{"compound": "L12 ScIn3", "space_group": "Pm-3m", "system": "(111) surface, 10.3 Å film", "method": "PBEsol", "remark": "doubtful", "density of states within about 0.2 eV of the Fermi level [states/eV per atom]": 0.540}
{"compound": "Ge₃C (112̄0)", "space_group": "P6̄m2", "system": "5.4 Å film", "method": "PBE", "work function [eV]": 4.48}
{"compound": "NbNiSi", "space_group": "F4̄3m", "system": "Hf_Nb, 1 in 8", "method": "PBEsol", "remark": "doubtful", "density of states within about 0.4 eV of the Fermi level [states/eV per atom]": 0.750}
{"compound": "zinc-blende ZnS", "space_group": "F-43m", "system": "Cu substituting for Zn, 25% Cu", "method": "revPBE+D3", "remark": "doubtful", "net spin moment of the cell [μB]": 0.304, "largest spin moment on one atom [μB]": 0.117}
{"compound": "Sn2SeTe", "space_group": "R-3m", "method": "PBEsol", "lattice constant a [Å]": 4.332, "lattice constant c [Å]": 21.12}
{"compound": "scheelite-type yttrium orthovanadate", "method": "PBEsol", "remark": "doubtful: it includes the strain energy of another functional's geometry", "formation energy [eV per atom]": -3.03}
{"compound": "WSSe", "space_group": "P3̄m1", "system": "freestanding sheet, 5 layers", "method": "PBE0@PBE", "remark": "doubtful", "ionization potential [eV]": 4.98}
{"compound": "SrZn₂Sb₂ (112̄0)", "space_group": "P3̄m1", "system": "9.1 Å film", "method": "PET-OMat-S (machine-learned potential)", "surface energy [J/m²]": 0.37}